Calculated properties

(20-3) MoRh16Pt7 surface [Cm]; r²SCAN; surface energy: 2.54 J/m2
(131) SrCu4Ag surface [Cmmm]; r²SCAN; surface energy: 1.05 J/m2
(112) NdFe2SiC surface [Cmcm]; r²SCAN; surface energy: 1.54 J/m2
Ti2Ta3Mo4 [I4/mmm], (109) surface; r²SCAN; surface energy: 2.50 J/m2
(110) Ba2Sb2O7 surface [Imma]; r²SCAN+rVV10; surface energy: 1.05 J/m2
(116) MgPd2Ag surface [I4/mmm]; r²SCAN; surface energy: 1.39 J/m2
(001) NaLuTi2O6 surface [Pmn21]; r²SCAN; surface energy: 1.25 J/m2
Hf3Co8Ga [R3m], (01-12) surface; r²SCAN; surface energy: 2.40 J/m2
Pd4Au3Al [I4/mmm], (100) surface; r²SCAN; surface energy: 1.39 J/m2
(20-21) NiAs-type titanium arsenide surface [P63/mmc]; GGA-PBEsol; surface energy: 1.56 J/m2
(210) Ba4Ag3In surface [Pm]; r²SCAN; surface energy: 0.45 J/m2
(210) ordered W0.25Mo0.75 surface [Fm-3m]; LDA; surface energy: 3.71 J/m2
(130) Gd3ScTa12O36 surface [Cm]; r²SCAN; surface energy: 1.34 J/m2
(02-21) InB3O6 surface [R3]; r²SCAN; surface energy: 0.82 J/m2
SrAg4In8 [I4/mmm], (100) surface; r²SCAN; surface energy: 0.50 J/m2
Ba2InBi3 [Pnma], (100) surface; r²SCAN; surface energy: 0.32 J/m2